Q: What does r2SCAN give for Mg24Sr11Sb24 in R-3?
A: The magnetic moment is 0.00 μB/atom.

Q: What does r2SCAN give for Ga5ZnIr6 in Immm?
A: The magnetic moment is 0.00 μB/atom.

Task: estimate the r2SCAN result for AgPdF6 in P-1.
Answer: magnetic moment 0.12 μB/atom

Task: estimate the r2SCAN+rVV10 result for Al2CdF8 in P42/n.
Answer: magnetic moment 0.00 μB/atom

Task: estimate the r2SCAN result for VBiO5 in C2/c.
Answer: magnetic moment 0.00 μB/atom

Q: What does r2SCAN give for Al2GaCuAs2S2 in P-4m2?
A: The magnetic moment is 0.00 μB/atom.

Q: What does r2SCAN give for Y2CuAl in Amm2 (remark: the magnetic order is undecided)?
A: The magnetic moment is 0.15 μB/atom.

Q: What does r2SCAN+rVV10 give for GaNdCl4 in I41/amd (remark: 4f moments left out)?
A: The magnetic moment is 0.00 μB/atom.

Q: What does r2SCAN+rVV10 give for Nb6ZnCu4Rb12Te24 in C2?
A: The magnetic moment is 0.01 μB/atom.

Task: estimate the r2SCAN result for Ir2SnO6 in Pmma (remark: the magnetic order is undecided).
Answer: magnetic moment 0.00 μB/atom

Task: estimate the r2SCAN result for zinc blende AlN.
Answer: magnetic moment 0.00 μB/atom

Q: What does r2SCAN give for AlBe2LiTe4 in Pc?
A: The magnetic moment is 0.00 μB/atom.

Q: What does HSE06+D3 give for Rb2NO2Br in Pmc21?
A: The magnetic moment is 0.00 μB/atom.

Q: What does r2SCAN give for Ba2CaB6O12 in R-3?
A: The magnetic moment is 0.00 μB/atom.

Q: What does r2SCAN give for Zr3AlGeSiSe3 in Pmn21?
A: The magnetic moment is 0.00 μB/atom.

Task: estimate the PBEsol result for SnIn2Rh2 in P3m1.
Answer: magnetic moment 0.00 μB/atom